First-principles data

| Crystal | System | Functional | Remark | Result |
|---|---|---|---|---|
| Ge + Y system (two neutral atoms in free space) | lowest-lying state found, classical elastic scattering, repulsive part of the interaction, Ge initially at rest, vs. Y lab kinetic energy | scalar-relativistic r2SCAN | not checked against measurements | S$_{n}$ at 222 eV 486 eV Å²; S$_{n}$ at 667 eV 886 eV Å²; S$_{n}$ at 2224 eV 1590 eV Å²; S$_{n}$ at 6672 eV 2530 eV Å² |
| Sc + Zn system (two neutral atoms in free space) | lowest-lying state found, classical elastic scattering, repulsive part of the interaction, Sc initially at rest, vs. Zn lab kinetic energy | scalar-relativistic r2SCAN | not checked against measurements | S$_{n}$ at 245 eV 408 eV Å²; S$_{n}$ at 736 eV 717 eV Å²; S$_{n}$ at 2454 eV 1240 eV Å²; S$_{n}$ at 7363 eV 1890 eV Å² |
| an isolated pair of neutral Li and Ti atoms | lowest electronic state found, classical scattering by the repulsive part of the potential, Li striking Ti at rest, by laboratory energy | scalar-relativistic r2SCAN | not checked against measurements | S$_{n}$ at 114 eV 40.7 eV Å²; S$_{n}$ at 343 eV 57.1 eV Å²; S$_{n}$ at 1145 eV 74.4 eV Å²; S$_{n}$ at 3435 eV 78.3 eV Å² |
| Se + Re system (two neutral atoms in free space) | lowest-lying state found, classical elastic scattering, repulsive part of the interaction, Se initially at rest, vs. Re lab kinetic energy | scalar-relativistic r2SCAN | not checked against measurements | S$_{n}$ at 336 eV 669 eV Å²; S$_{n}$ at 1007 eV 1300 eV Å²; S$_{n}$ at 3358 eV 2450 eV Å²; S$_{n}$ at 10074 eV 4110 eV Å² |